DFT results

When an In atom (bonded to 5 O at 2.08 to 2.29 Å) in In<sub>2</sub>O<sub>3</sub> (amorphous) (melt-quench model no. 1, without defects) is calculated with HSE06 on r2SCAN geometries (remark: such values missed their lab check, which had only other elements; a learned potential made the glass; the sign means little, as η is near 1), the ¹¹⁵In quadrupolar coupling constant C_Q is 115 MHz.
When an In atom (with a share of the trapped electrons; neighbours O at 2.17, 2.19, 2.22 and 2.29 Å; nearest metal In at 2.97 Å; 3.59 Å from the defect) at interstitial H (charge -1; as a hydroxyl; nearest metals In at 2.4 Å, In at 2.6 Å, In at 2.7 Å, In at 2.8 Å and Ga at 3.1 Å) in amorphous InGaO_x (In/Ga = 2/1) is calculated with HSE06 on r2SCAN geometries (remark: such values missed their lab check, which had only other elements; a learned potential made the glass; metals trap two of the electrons, and in HSE06 such forms are almost never as stable as charge +1; the sign means little, as η is near 1), the ¹¹⁵In quadrupolar coupling constant C_Q is 109 MHz and the electric field gradient asymmetry parameter is 0.91.
We ran r²SCAN on an In atom (with a share of the trapped electrons; neighbours O at 2.12, 2.16, 2.18 and 2.20 Å; nearest metal In at 3.09 Å; 2.07 Å from the defect) at an O vacancy (charge 0; the missing O was bonded to 3 In and 1 Zn; nearest metals In at 1.7 Å, In at 2.1 Å, Zn at 2.4 Å, In at 2.7 Å and Zn at 3.1 Å) in amorphous multicomponent oxide with In, Ga and Zn cations in a mole ratio of 4:2:3 (remark: such values missed their lab check, which had only other elements; a learned potential made the glass; it may ionize in a larger cell) and found that its ¹¹⁵In quadrupolar coupling constant C_Q is 253 MHz and its electric field gradient asymmetry parameter is 0.70.
We ran r²SCAN on an In atom (bonded to 6 O; to 5 O without the defect; 2.77 Å from the defect) at interstitial H (charge +1; as a hydroxyl; nearest metals Ga at 2.5 Å, In at 2.7 Å, In at 2.8 Å, Ga at 3.1 Å and In at 3.1 Å) in InGaZnO<sub>4</sub> (amorphous) (remark: such values missed their lab check, which had only other elements; a learned potential made the glass; the sign means little, as η is near 1) and found that its ¹¹⁵In quadrupolar coupling constant C_Q is 320 MHz and its electric field gradient asymmetry parameter is 0.90.
We ran HSE06 on r2SCAN geometries on an In atom (with a share of the trapped electrons; neighbours O at 2.09, 2.21, 2.27 and 2.51 Å; nearest metal In at 2.77 Å; 4.6 Å from the defect) at interstitial H (charge -1; as a hydroxyl; nearest metals Ga at 2.4 Å, Ga at 2.7 Å, In at 2.7 Å, Ga at 2.9 Å and Ga at 3.6 Å) in amorphous InGaO_x (In/Ga = 1/5) (remark: such values missed their lab check, which had only other elements; a learned potential made the glass; metals trap two of the electrons, and in HSE06 such forms are almost never as stable as charge +1; includes a lasting rearrangement of the glass) and found that its ¹¹⁵In quadrupolar coupling constant C_Q is -405 MHz and its electric field gradient asymmetry parameter is 0.28.
We ran r²SCAN on an In atom (with a share of the trapped electrons; neighbours O at 2.12, 2.14 and 2.30 Å; nearest metal Ga at 2.71 Å; 2.6 Å from the defect) at an O vacancy holding one H (charge -1; as H on metal; the missing O was bonded to 1 Ga and 2 Zn; nearest metals Zn at 2.0 Å, Zn at 2.0 Å, Ga at 2.1 Å, In at 2.6 Å and Ga at 3.3 Å) in amorphous multicomponent oxide with In, Ga and Zn cations in a mole ratio of 5:1:3 (remark: such values missed their lab check, which had only other elements; a learned potential made the glass; metals trap two of the electrons, and in HSE06 such forms are almost never as stable as charge +1) and found that its ¹¹⁵In quadrupolar coupling constant C_Q is 364 MHz and its electric field gradient asymmetry parameter is 0.76.
We ran HSE06 on r2SCAN geometries on an In atom (bonded to 6 O at 2.06 to 2.39 Å) in amorphous In-Ga-Zn oxide (In:Ga:Zn = 3:1:2) (defect-free, quenched sample 7) (remark: such values missed their lab check, which had only other elements; a learned potential made the glass) and found that its ¹¹⁵In quadrupolar coupling constant C_Q is -278 MHz.
We ran r2SCAN with semicore states on an In atom (bonded to 6 O at 2.16 to 2.35 Å) in amorphous InZnO_x (In/Zn = 5/1) (melt-quench model no. 2, without defects) (remark: such values missed their lab check, which had only other elements; a learned potential made the glass) and found that its ¹¹⁵In quadrupolar coupling constant C_Q is 158 MHz.